When ordered K0.4Li0.6I (#12) is calculated with r2SCAN meta-GGA, the electron band mass is 0.32 m0.
When Te4Bi3AsSe2 (Cm) is calculated with HSE06+D3(BJ), the electron band mass is 0.13 m0.
When PdPbF6 (R-3) is calculated with MS2, the electron band mass is 1.27 m0.
When CaZnPH (#166) is calculated with DFT (PBEsol), the electron band mass is 0.42 m0.
We ran HLE16 on K3Ag2AuCl6 (C2/m) and found that its electron band mass is 0.97 m0.
When Na2LiI3Br6 (#12) is calculated with EV93, the electron band mass is 0.45 m0.
We ran PBEsol+D3 on Ag2InBS4 (#82) and found that its electron band mass is 0.16 m0.
When CaZn3S2Se2 (#38) is calculated with DFT (PBEsol), the electron band mass is 0.15 m0.
We ran N12-SX on Cs2K2AuCl3 (#123) and found that its electron band mass is 0.69 m0.
When Ba2ZnO2Br2 (#12) is calculated with HISS+SOC, the electron band mass is 0.39 m0.
We ran MVS on ZnScAsSe (#160) and found that its electron band mass is 1.03 m0.
When VSbO5 (#15) is calculated with LMBJ, the electron band mass is 1.38 m0.